Simulation summary

KMnTc2O8 in P-3m1 / r²SCAN / reflectivity (450 nm) 19 % / reflectivity (550 nm) 11 % / reflectivity (633 nm) 19 % / reflectivity (650 nm) 21 %
Hf₂MnRh in P4/mmm, #123 / r²SCAN / reflectivity (450 nm) 55 % / reflectivity (550 nm) 55 % / reflectivity (633 nm) 50 % / reflectivity (650 nm) 51 %
AlAuHo in Pnma, #62 / r²SCAN / reflectivity (450 nm) 46 % / reflectivity (550 nm) 53 % / reflectivity (633 nm) 58 % / reflectivity (650 nm) 58 %
B₆C₃Th₂Zr in P6/mmm, #191 / r²SCAN / reflectivity (450 nm) 36 % / reflectivity (550 nm) 43 % / reflectivity (633 nm) 48 % / reflectivity (650 nm) 49 %
AuInNb₄ in Cmmm, #65 / r²SCAN / reflectivity (450 nm) 52 % / reflectivity (550 nm) 53 % / reflectivity (633 nm) 57 % / reflectivity (650 nm) 59 %
C14 Laves phase Re₂Zr / r²SCAN / reflectivity (450 nm) 55 % / reflectivity (550 nm) 61 % / reflectivity (633 nm) 67 % / reflectivity (650 nm) 67 %
AlCuPt₂Sr in I4̄m2, #119 / r²SCAN / reflectivity (450 nm) 48 % / reflectivity (550 nm) 51 % / reflectivity (633 nm) 54 % / reflectivity (650 nm) 54 %
Hf₂Pt₂Sr in I4/mmm, #139 / r²SCAN / reflectivity (450 nm) 42 % / reflectivity (550 nm) 38 % / reflectivity (633 nm) 43 % / reflectivity (650 nm) 45 %